Q: What does r2SCAN ΔSCF on r2SCAN+rVV10 geometries give for a surface Co atom (bonded to H and 9 Co, and to C of the adsorbate; 0.1 Å above the adsorbate-free surface's top heavy atom) beside intact adsorbed AlMe2Cl on clean Co(0001) surface (coverage 1.19 per nm²) (remark: its lab check passed, but had no case like this; partly dissociated, with a bond stretched by over 18%; its calibration, in a metal, may not carry over; at best metastable, as a reacted form is lower; about the mean of a spin-split line)?
A: The Co 2p3/2 core-level binding energy relative to E_F (calibrated against one experimental peak) is 778.34 eV.